{"compound": "2H delafossite AgAlO2", "method": "SOGGA11", "remark": "doubtful", "harmonic average of the effective mass of holes over crystal directions [m0]": 3.011}
{"compound": "AlO3Sc", "space_group": "P21/m", "method": "r²SCAN", "remark": "doubtful", "harmonic average of the effective mass of holes over crystal directions [m0]": 2.259}
{"compound": "Cd2Pb3Se5", "space_group": "R-3m", "system": "uniaxially strained by +2% along [11-20], zero transverse strain", "method": "GGA-PBEsol", "remark": "doubtful: the gap is so narrow that the bands may be inverted", "harmonic average of the effective mass of holes over crystal directions [m0]": 0.224}
{"compound": "Al3As7Ga4", "space_group": "R3", "method": "LAK", "remark": "doubtful: the result may owe much to the strain of another method's geometry", "harmonic average of the effective mass of holes over crystal directions [m0]": 0.215}
{"compound": "AlO6SbZn2", "space_group": "R3", "system": "keeping the ScZn2SbO6 lattice", "method": "GGA-PBEsol", "harmonic average of the effective mass of holes over crystal directions [m0]": 2.571, "Voigt–Reuss–Hill shear modulus [GPa]": 69.16, "Young's modulus E in the Hill approximation [GPa]": 176.2, "elastic constant C11 [GPa]": 261.8, "elastic constant C12 [GPa]": 98.57}
{"compound": "C6H2F4O2", "space_group": "P21/c", "system": "biaxially strained by +3% in the (010) plane", "method": "MS1", "remark": "doubtful", "harmonic average of the effective mass of holes over crystal directions [m0]": 8.258}
{"compound": "CsHI2", "space_group": "I4/mcm", "method": "LDA", "harmonic average of the effective mass of holes over crystal directions [m0]": 0.693, "Voigt–Reuss–Hill shear modulus [GPa]": 4.66, "Young's modulus E in the Hill approximation [GPa]": 12.48, "elastic constant C11 [GPa]": 20.97, "elastic constant C12 [GPa]": 12.04}
{"compound": "CCl3F3Ge", "space_group": "C2/m", "method": "r²SCAN+D3(BJ)", "remark": "doubtful", "harmonic average of the effective mass of holes over crystal directions [m0]": 4.575}
{"compound": "GeSSe", "space_group": "Ima2", "method": "rVV10", "harmonic average of the effective mass of holes over crystal directions [m0]": 1.568}
{"compound": "Al2CdSe4", "space_group": "I-4", "system": "keeping the CdAl2S4 lattice", "method": "r²SCAN", "harmonic average of the effective mass of holes over crystal directions [m0]": 0.399}
{"compound": "Te4TiZn2", "space_group": "I-42m", "method": "GGA-PBEsol", "remark": "doubtful: the gap is so narrow that the bands may be inverted", "harmonic average of the effective mass of holes over crystal directions [m0]": 0.458}
{"compound": "Rb2I3BrF2", "space_group": "Cmcm", "system": "Amm2 order with 50% unlike pairs", "method": "SOGGA", "harmonic average of the effective mass of holes over crystal directions [m0]": 1.345}